| formula | space group | system | method | remark | result |
|---|---|---|---|---|---|
| GeSiO4 | C2 | ε_[001] = -1.5%, uniaxial | HSE06@PBE | - | calculated minimum direct energy gap 6.071 eV |
| boron antimonide | P63/mmc | - | r²SCAN+rVV10 | - | cell volume per atom 23 Å³/atom |
| CuPt-ordered InGaP2 | R3m | at 0.5 GPa | MACE-MPA-0 (machine-learned potential) | - | cell volume per atom 24 Å³/atom |
| La2TiGaS6 | Fm-3m | - | SevenNet-l3i5 (machine-learned potential) | - | cell volume per atom 21 Å³/atom |
| TiGeSi | Fdd2 | -0.8% biaxial strain parallel to (001) | GGA-PBE | - | N(E) within ~0.2 eV of E_F 0.358 states/eV per atom; energy difference ΔE with respect to the unstrained lattice 2.368 meV per atom; average in-plane stress (σ_xx + σ_yy)/2 (tensile > 0) -3.128 GPa |
| K4ZnBiAs | R3m | -1% biaxial strain in the (10-10) plane | GGA-PBE | - | minimum optical phonon frequency ω_min at the Γ point (imaginary modes negative) 23.94 cm-1 |
| Fe2CoPt5 | P4/mmm | cell parameters taken from Fe2CoNi5 | PW91 | - | net spin moment 1.0 Bohr magnetons per atom |
| In2PAs | P3m1 | - | LDA | without LO-TO splitting | ω_max(Γ) 311 cm-1 |
| Ca3Au3SbPAs | P-6 | - | LDA | - | calculated bandgap energy 0.0 eV |
| Co2Ru3Si10 | I4/mmm | - | SevenNet-l3i5 (machine-learned potential) | doubtful: it relaxed to a cell whose proportions differ from the given one's by over 8% | ΔE_f -0.4 eV per atom |
| SmMn2Si2 | I4/mmm | -3% biaxial strain in the (001) plane | r²SCAN | - | N(E) within ~0.2 eV of E_F 1.286 states/eV per atom; spin polarization near the Fermi level 45.79 %; max. atomic spin moment m_s 5.328 μB |
| Hf3Ti2N5 | Immm | - | PW91 | - | N(E) within ~0.2 eV of E_F 0.395 states/eV per atom |
| HfZrGe2 | P4/mmm | - | LAK | - | ΔE_f -0.6 eV per atom |
| GaNbC2 | R3m | - | LDA | - | calculated bandgap energy 0.4 eV |
| MnFePd6 | Fm-3m | - | AM05 | - | N(E) within ~0.2 eV of E_F 0.785 states/eV per atom; spin polarization near the Fermi level -17.68 %; max. atomic spin moment m_s 3.930 μB |
| VW2 | Fmmm | +0.8% biaxial strain parallel to (001) | MACE-MPA-0 (machine-learned potential) | - | cell volume per atom 16 Å³/atom |